According to DFT (PBEsol), the band of the O-H stretch of OH bonded to Hf (2 modes per cell) at the reacting site before the step O-Hf(NEtMe)(OH)2* + H2O → O-Hf(OH)3* + HNEtMe (earlier: Hf(NEtMe)4 binds at O-H and loses NEtMe as HNEtMe, then H2O replaces the grafted group's NEtMe with OH, releasing HNEtMe (twice)) on α-cristobalite SiO2(101) with 4.9 single silanols per nm² (1.6 nm² cell) (remark: not checked against measurements) has an infrared intensity (per cell, field normal to the surface) of 16 km/mol.